crystal, space group, case, functional, remark, specific surface energy [J m⁻²], experiment
In5N4As, Imm2, "(100) surface, 5.5 Å film", r2SCAN meta-GGA, doubtful: it includes the strain energy of another functional's geometry, 1.11, -
sodium cobalt oxide (010), Pmmn, 8.6 Å thick, PET-OMat-S (machine-learned potential), -, 0.31, -
SrYCoO4 (100), I4mm, 3.7 Å thick, r²SCAN+rVV10, doubtful: it includes the strain energy of another functional's geometry, 1.28, -
copper (111), -, 10.3 Å thick, DFT (PBE), -, 1.30, Cu (Fm-3m): mean surface energy 1.78 J/m²
AlTaN2O (010), Cc, 6.1 Å thick, DFT (PBE), -, 1.53, -
Ni2AlBi, Pmn21, "(100) surface, 5.9 Å film", PET-OMat-S (machine-learned potential), -, 1.03, -
SnSi2CGe2 (11-20), P3m1, 7.6 Å thick, PET-OMat-S (machine-learned potential), -, 1.04, -
Al3Ag (111), Pm-3m, 11.6 Å thick, PET-OMAD-S (machine-learned potential), -, 0.76, -